Simulation summary

formula; case; functional; remark; result
vacuum-separated HfO2 (101) slab containing 8 cation planes and constructed from the non-centrosymmetric orthorhombic structure (space group Pca2_1); polar axis ∥ c, biaxial strain ε = +3%, uncapped; r2SCAN+rVV10; not checked against measurements; "normal stress along the film's 5.17 Å in-plane cell edge for bulk material under identical strain (compression negative) 12.45 GPa; tension-positive in-plane stress of the strain-matched bulk at right angles to the 5.17 Å cell edge 8.34 GPa; magnitude of the in-plane shearing stress parallel to the cell's 5.17 Å side in a bulk crystal under identical strain 0.04 GPa"
vacuum-separated Hf0.5Zr0.5O2 (011) slab containing 8 cation planes and constructed from the non-centrosymmetric orthorhombic structure (space group Pca2_1); polar axis c, Hf and Zr in alternate planes, at -1.5% biaxial strain, with 1 × (OH⁻ added on the positive face and H⁺ added on the negative face) per 36 Å² cell; r2SCAN+rVV10; not checked against measurements; "normal stress along the film's 5.17 Å in-plane cell edge for bulk material under identical strain (compression negative) -6.62 GPa; tension-positive in-plane stress of the strain-matched bulk at right angles to the 5.17 Å cell edge -5.50 GPa; magnitude of the in-plane shearing stress parallel to the cell's 5.17 Å side in a bulk crystal under identical strain 0.04 GPa; surface stress σ_s parallel to the 5.17 Å side of the cell (+ tensile, − compressive) 0.00 N/m; surface stress perpendicular to the 5.17 Å cell edge (tensile positive) 4.03 N/m; magnitude of the surface shear stress along the 5.17 Å cell edge 0.04 N/m"